{"compound": "amorphous InGaZnO4", "system": "In atom (neighbours O at 2.04, 2.04, 2.12 and 2.15 Å; nearest metal Ga at 2.94 Å; 2.48 Å from the defect) at an O vacancy (charge +2; the missing O was bonded to 2 In and 2 Zn; nearest metals Zn at 2.0 Å, In at 2.2 Å, In at 2.5 Å, Zn at 2.6 Å and Ga at 3.1 Å)", "method": "r²SCAN", "remark": "such values missed their lab check, which had only other elements; a learned potential made the glass; includes a lasting rearrangement of the glass", "C_Q(¹¹⁵In) [MHz]": -209, "asymmetry ηQ of the quadrupole coupling tensor": 0.83}
{"compound": "HfO2 (polar orthorhombic, Pca2_1) co-doped with Al on 3.12% and Sc on 3.12% of cation sites, with charge-compensating vacancies on 1.56% of the O sublattice", "system": "no applied stress, Hf30AlScO63 quasirandom supercell (one configuration), homogeneous reversal via polar-spacer layer interchange", "method": "r²SCAN", "remark": "not checked against measurements; another path to the same state is lower", "polarisation switching barrier [meV per formula unit]": 62.4}